Simulation summary

crystal  system  method  remark  core-level Co 2p3/2 binding energy (from the Fermi level, calibrated to one measured line) [eV]
clean Co(0001)  surface Co atom (bonded to H and 9 Co; level with the adsorbate-free surface's top heavy atom; one of 3 alike) beside reacted HI (split into I (on Co) and H (on Co)), adsorption density 1.19 nm⁻²  RPBE ΔSCF on r2SCAN+rVV10 geometries  its lab check passed, but had no case like this; its calibration, in a metal, may not carry over; other products may be lower; about the mean of a spin-split line  778.16
clean Si-Co-Si trilayer-terminated CoSi$_{2}$(111)  surface Co atom (bonded to 7 Si, and to Si of the adsorbate; 0.6 Å below the adsorbate-free surface's top heavy atom) beside reacted SiI4 (split into I2Si (on Co and Si) and 2 × I (on Co and Si)), adsorption density 0.91 nm⁻²  r2SCAN ΔSCF on r2SCAN+rVV10 geometries  its lab check passed, but had no case like this; its calibration, in a metal, may not carry over; other products may be lower  778.66